First-principles data

Formula, Case, Method, Remark, "Average ICOHP per intact Al–Al back bond before the surface is modified, for a lifted surface Al that goes on to bind 4 added O [eV]", Average ICOHP per intact back bond to Al on the modified surface (raised surface Al coordinated by 4 added O) [eV]
Al(110) + 8.9 O/nm² (adsorbed on the bare surface), A = 0.90 nm² per surface cell, r2SCAN+rVV10, "a rebuilt layer, which a real surface needn't reach; from a provisional projection", -2.05, -0.83